Computed values

## C2/m SrBi2O4(100) with a Fm-3m ThN(100) overlayer
r2SCAN+rVV10 results
shortest interatomic distance across the interface: 2.22 Å
interface dipole: 0.60 eV

## Pn-3m Cu2O(111) with a P63/mmc Ti(0001) overlayer
r2SCAN+rVV10 results
shortest interatomic distance across the interface: 1.91 Å
interface dipole: 0.12 eV